Q: What does ωB97M-V/SMD//B3LYP-D4 give for the transition state in the aqueous cleavage of the Al-O bond of Al(OH)F(H2O)-OAl(OH)2(H2O) (a cluster model of Al2O3) by water (3 further explicit waters, in pure water, hydrolysis; at this point: Al-O breaks and H transfer)?
A: The Al(central)–O(leaving) Wiberg index is 0.12, the IAO net charge q(Al) of the central atom is 1.57 e and the IAO partial charge of the leaving oxygen atom is -0.93 e.

Q: What does ωB97M-V/SMD//B3LYP-D4 give for the third transition state in the aqueous cleavage of the Al-O bond of Al(OH)2(H2O)-OSi(OH)3 (a cluster model of a silicate of Al) by HF (3 further explicit waters, etchant at 1 mol/L, a path on which the metal first binds the new group; at this point: Al-O breaks)?
A: The Al(central)–O(leaving) Wiberg index is 0.15, the IAO net charge q(Al) of the central atom is 1.56 e and the IAO partial charge of the leaving oxygen atom is -0.90 e.

Q: What does ωB97M-V/SMD//B3LYP-D4 give for the second intermediate in the aqueous cleavage of the Al-O bond of Al(OH)2(H2O)-OSi(OH)3 (a cluster model of a silicate of Al) by acetic acid (3 further explicit waters, etchant at 1 mol/L, a path on which the metal first binds the new group; at this point: with the bond whole and a new group other than water on the metal)?
A: The Al(central)–O(leaving) Wiberg index is 0.33, the IAO net charge q(Al) of the central atom is 1.50 e and the IAO partial charge of the leaving oxygen atom is -0.88 e.